| Formula | Space group | System | Functional | Remark | Result |
|---|---|---|---|---|---|
| wurtzite cadmium selenide | - | point defect Ti_i | DD-RSH-CAM | a lower state may be missing; spin-orbit coupling matters here, and is left out; less sure for a partly filled d or f shell; this method missed its lab check | transition level above valence band (+3/+2) 0.33 eV; transition level below conduction band (+3/+2) 1.77 eV |
| CsCl-type nickel beryllide | - | r²SCAN geometry | PBEsol + Boltzmann transport with a constant mean free path | the same calculation in r2SCAN missed its lab check; the lattice has imaginary phonons at 295 K in one or more functionals; the mean Hall coefficient's sign depends on the scattering that is assumed | ordinary weak-field Hall coefficient at 295 K (negative if electron-like) -0.627 ×10⁻¹⁰ m³/C |
| amorphous Al2O3 with 7.2 OH/nm² | - | Mo(CO)6 adsorbed on a full inhibitor layer of 1,2,4-triazole (bound by triazole + OH* → C2H2N3* + H2O; 2.7 per nm²), less one molecule per cell,, slab cell with a surface area of 1.11 nm² | transition-state theory on HSE06-D3(BJ)//r2SCAN+rVV10 | not checked against measurements; one patch of a glass that a learned potential made; the slab has a lower form; with estimated vibrations | Arrhenius activation energy of molecular desorption (250 °C) 0.56 eV; log10 of the rate constant of molecular desorption in s⁻¹ (150 °C) 9.8; log10 of the rate constant of molecular desorption in s⁻¹ (250 °C) 11.1; log10 of the rate constant of molecular desorption in s⁻¹ (350 °C) 11.9 |
| beta-Si3N4 | P63/m | O on N's site, charge +1, C3h symmetry | RPBE at r2SCAN's lattice | - | mean distance from O to 3 Si neighbours (for the defect's O) 1.801 Å |
| α-cristobalite SiO2 (101) with a trimethylsiloxy grafting density of 2.4 nm⁻² and a surface OH density of 2.4 nm⁻² | - | C atom (in a molecule with no bond to the surface; bonded to 3 H and C; one of 2 alike) of intact adsorbed iPrOH, surface coverage 0.61 nm⁻² | r2SCAN+rVV10 | one of several forms of this termination | bond length C-H 1.09 Å; bond length C-C 1.51 Å; height above the adsorbate-free surface's top heavy atom -0.1 Å |
| a-In–Ga–Zn–O with cation ratio In:Ga:Zn = 3:2:1 | - | In atom (bonded to 6 O; 3.08 Å from the defect) at interstitial H (charge -1; as H on metal; nearest metals Ga at 1.8 Å, In at 2.0 Å, Zn at 2.4 Å, In at 2.5 Å and Ga at 2.8 Å) | r²SCAN | such values missed their lab check, which had only other elements; a learned potential made the glass; usually not the lowest form at this charge; includes a lasting rearrangement of the glass | quadrupole coupling C_Q of ¹¹⁵In 174 MHz; field-gradient asymmetry η 0.23 |
| bare Mo(110) | - | ordered monolayer of the amine C12H27N (R-NH2 → RNH2*, R = dodecyl), 4.09 molecules per nm², 2 per cell | optB88-vdW on rev-vdW-DF2 geometries | this kind of calculation missed its lab check; such changes were mostly too negative; noisy by about 0.05 eV | change in work function on coating -2.45 eV |
| m-hafnium oxide | - | Sr_Hf–C_O pair, charge +2, at a 3-fold site of O, C1 symmetry, local vibrational mode: the highest of 3, mainly a stretch of O-C | HSE06 at r2SCAN's lattice | its lab check passed, but had no case like this | harmonic wavenumber 1364 cm-1 |
| loss of one Cl from SiCl2OC(CH3)(CHC(CH3)(O))* to form SiClOC(CH3)(CHC(CH3)(O))* and Cl* on Si-terminated CoSi2(111) | - | - | RPBE//rev-vdW-DF2 | not checked against measurements | reaction energy (each species adsorbed separately) 0.10 eV |
| gas-phase reaction AgCp → Ag + Cp | - | - | a collision-limit estimate on PBE0-D3(BJ) | not checked against measurements | log10 of an upper bound on the high-pressure rate constant in s⁻¹ (200 °C) 0.5; log10 of an upper bound on the high-pressure rate constant in s⁻¹ (300 °C) 3.3; log10 of an upper bound on the high-pressure rate constant in s⁻¹ (400 °C) 5.2 |
| amorphous InGaZnO4 | - | O atom (bonded to 2 In, 1 Ga and 1 Zn; 3.14 Å from the defect) at an O vacancy (charge 0; the missing O was bonded to 1 In and 2 Ga; nearest metals Ga at 1.6 Å, Ga at 1.8 Å, In at 2.3 Å, Zn at 2.9 Å and Zn at 3.0 Å) | LAK on r2SCAN geometries | such values missed their lab check; a learned potential made the glass | quadrupole coupling C_Q of ¹⁷O -1.22 MHz |
| GaN(000-1)-(2×2)-Ga_ad, clean surface | - | reaction N2H4(g) → N2H3* + H* (dissociative adsorption; N2H3 goes to the Ga adatom and H to the N rest atom) at an adatom and the nearest rest atom (bare Ga and bare N), lateral cell area of 1.05 nm² | RPBE//r2SCAN+rVV10 | r2SCAN+rVV10 missed its lab check on barriers | activation barrier (from the adsorbed state) 0.36 eV; transition-state energy (relative to the separated reactants) -0.71 eV; reverse barrier 1.54 eV |